Simulation summary

According to PBEsol on HSE06 geometries, the complex formed by Ge incorporated on the Si sublattice and the F interstitial in α-quartz silicon(IV) oxide (space group P3_221) (charge 0, spin 1/2, about C1 symmetry, nucleus: F with 1 Ge at 1.82 Å and 1 O at 2.02 Å, part of the defect, 2.02 Å from the atom with the most spin) (remark: HSE06, which gave the structure, may spread the hole too far; in a test radical the isotropic part was over 25% off the all-electron value) has an a_iso(¹⁹F) of 163 MHz and a ¹⁹F dipolar hyperfine coupling T (A∥ = A_iso + 2T) of 504 MHz. According to PBEsol on HSE06 geometries, the complex formed by F incorporated on the O sublattice and the N interstitial in monoclinic hafnium dioxide (charge +1, spin 1/2, on the O site with 3 Hf at a mean 2.08 Å, about C1 symmetry, nucleus: F with 3 Hf at 2.15 to 2.26 Å and 1 O at 2.45 Å, part of the defect, 2.54 Å from the atom with the most spin) (remark: this charge is never the stable one; in a test radical the isotropic part was over 25% off the all-electron value) has an a_iso(¹⁹F) of 1.95 MHz and a ¹⁹F dipolar hyperfine coupling T (A∥ = A_iso + 2T) of 6.79 MHz. At the r2SCAN on HSE06 geometries level, the complex formed by F incorporated on the C sublattice and a vacant Si site in 4H-carborundum (space group P6_3mc) (4H polytype, charge 0, spin 1/2, on the hexagonal site of C and the quasi-cubic site of Si, about C1 symmetry, nucleus: F with 2 Si at 1.89 to 1.94 Å, part of the defect, 3.48 Å from the atom with the most spin) (remark: in a test radical the isotropic part was over 25% off the all-electron value) shows an a_iso(¹⁹F) of -8.86 MHz and a ¹⁹F dipolar hyperfine coupling T (A∥ = A_iso + 2T) of 1.27 MHz.